GaZr$_{6}$P$_{2}$ in P-62m by DFT-r2SCAN -> interband ε2 (0.5 eV) 46, interband ε2 (0.75 eV) 29, interband ε2 (1 eV) 28, interband ε2 (1.25 eV) 35, interband ε2 (1.5 eV) 35, interband ε2 (2 eV) 25